Computed values

[PBEsol] tetragonal MgSc3Pd12 (P4/mmm), Mg_{Pd}^{0} (site 1 of 5), 32-atom cell, chemical potentials of the pure elements: E_form = 0.05 eV
[PBEsol] trigonal Hf2ZrC2N (10-10) surface (P-3m1), 5.6 Å thick film: surface energy per unit area = 4.02 J/m2
[r2SCAN] tetragonal Ru2NiGeSi2 (110) surface (P4/mmm), 4.2 Å thick film: surface energy per unit area = 1.27 J/m2
[r2SCAN] tetragonal Cu4NiAgAl6 (I4/mmm): enthalpy of formation = -0.21 eV per atom
[r2SCAN] tetragonal MgLaZn2In (100) surface (I-4m2), 8.8 Å thick film: average nearest-neighbour interatomic distance = 2.711 Å, slab thickness between the outermost nuclei = 6.684 Å, closest atom–atom distance = 2.428 Å
[LDA] A15 V3Pd, Fe_{Pd}, 25% Fe substitution: average DOS within approximately ±0.4 eV of the Fermi level = 1.189 states/eV per atom
[PET-OMat-S (machine-learned potential)] monoclinic Bi3PS3 (P21/m), Bi_{P}^{0}, 28-atom cell, chemical potentials of the pure elements: E_form = 0.84 eV
[r2SCAN+rVV10] MoReS3Te (Pm), Bi substituting for Mo (3-fold site), 1 in 4: average DOS within approximately ±0.4 eV of the Fermi level = 0.374 states/eV per atom